Simulation summary

Formula	Case	Theory	Remark	Mo 3d5/2 BE (vs. EF, one-point calibration to experiment) [eV]	Mo 3d5/2 chemical shift referenced to the substrate's own Mo 3d5/2 line [eV]	Initial-state contribution to the Mo 3d5/2 core-level shift relative to the substrate peak [eV]	Mo 3d5/2 core-level shift from the substrate line (final-state part only) [eV]
Mo(110) with half a monolayer of O adsorbed at three-fold hollows in a (2×1) pattern	surface Mo atom (bonded to O and 10 Mo, and to 2 O of the adsorbate; 1.1 Å below the adsorbate-free surface's top heavy atom) beside reacted acetylacetone (enol) (split into C5H7O2 (on Mo) and H (on Mo)), surface concentration Γ = 0.89 nm⁻²	r2SCAN ΔSCF on r2SCAN+rVV10 geometries	its lab check passed, but had no case like this; other products may be lower	228.41	0.51	0.64	-0.13